DFT results

PET-OMat-S (machine-learned potential) predicts that the (010) monoclinic Cl3 I2 In5 surface (C2/m) (7.2 Å slab) (remark: doubtful: the cell's symmetry or starting geometry may have kept it from a lower structure) has a surface energy of 0.1 J/m2.